Calculated properties

| Formula | Space group | Case | Functional | Enthalpy of formation [eV atom⁻¹] |
|---|---|---|---|---|
| ZnMnSe2 | Pna21 | - | r2SCAN+rVV10 | -0.86 |
| La$_3$HfAs$_5$ | P6$_3$/mcm | spin-unpolarized | r²SCAN | -1.47 |
| LuTaO$_4$ | P2$_1$ | - | HSE | -3.29 |
| Gd$_2$Mg$_2$PdAg$_3$ | Pn$\bar{3}$m | - | GGA-PBE | -0.40 |